Simulation summary

Compound, Space group, System, Method, Ground-state q_Bader(Lu) [e]
monoclinic HfO2, P2_1/c, "Lu_Hf-F_O, charge 0, on the O site with 3 Hf at 2.04 to 2.14 Å, atom: Lu with 6 O at 2.13 to 2.31 Å and 1 F at 2.22 Å, part of the defect", r2SCAN meta-GGA, 2.22